| compound | space group | theory | second-order elastic constant C11 [GPa] | second-order elastic constant C12 [GPa] | second-order elastic constant C13 [GPa] | second-order elastic constant C22 [GPa] | second-order elastic constant C23 [GPa] | second-order elastic constant C33 [GPa] |
|---|---|---|---|---|---|---|---|---|
| Mn3Pd4Cu | Fmmm | r²SCAN | 232 | 132 | 73.9 | 199 | 132 | 235 |
| Y6GeP2Se3 | C2/m | r²SCAN | 180 | 28.6 | 33.5 | 153 | 65.3 | 144 |